First-principles data

crystal & case & theory & calculated lowest direct bandgap [eV] \\
\hline
pyrochlore Nb$_2$O$_7$Pb$_2$ & (001) biaxial strain, ε = -2.4% & HSE06@PBE & 2.469 \\